When an O atom (bonded to 1 In and 2 Ga; 2.95 Å from the defect) at an O vacancy (charge 0; the missing O was bonded to 2 In, 1 Ga and 1 Zn; nearest metals Ga at 1.8 Å, In at 2.1 Å, In at 2.1 Å, Zn at 2.5 Å and Ga at 3.5 Å) in amorphous In-Ga-Zn-O (In:Ga:Zn = 5:1:3) is calculated with r²SCAN (remark: such values missed their lab check; a learned potential made the glass), the ¹⁷O quadrupolar coupling constant C_Q is 5.55 MHz and the η$_{Q}$ is 0.53.
We ran LAK on r2SCAN geometries on an O atom (bonded to 3 Ga at 1.82 to 2.05 Å) in amorphous indium gallium oxide with an atomic In:Ga ratio of 1:1 (pristine, quenched model 3) (remark: such values missed their lab check; a learned potential made the glass) and found that its ¹⁷O quadrupolar coupling constant C_Q is 4.26 MHz.
When an O atom (bonded to 3 In and 1 Ga; 3.33 Å from the defect) at interstitial H (charge -1; as a hydroxyl; nearest metals In at 2.6 Å, Ga at 2.6 Å, In at 2.6 Å, Ga at 2.9 Å and Ga at 3.3 Å) in amorphous In-Ga-Zn oxide (In:Ga:Zn = 1:2:1) is calculated with HSE06 on r2SCAN geometries (remark: such values missed their lab check; a learned potential made the glass; metals trap two of the electrons, and in HSE06 such forms are almost never as stable as charge +1; includes a lasting rearrangement of the glass), the ¹⁷O quadrupolar coupling constant C_Q is 4.03 MHz.
When an O atom (bonded to 1 In, 1 Ga and 2 Zn; 2.82 Å from the defect) at interstitial H (charge -1; as H on metal; nearest metals Zn at 1.7 Å, Ga at 1.8 Å, In at 2.6 Å, Ga at 3.2 Å and Zn at 3.2 Å) in amorphous In-Ga-Zn oxide (In:Ga:Zn = 3:1:2) is calculated with r²SCAN (remark: such values missed their lab check; a learned potential made the glass; usually not the lowest form at this charge; the sign means little, as η is near 1), the ¹⁷O quadrupolar coupling constant C_Q is -2.54 MHz and the η$_{Q}$ is 0.95.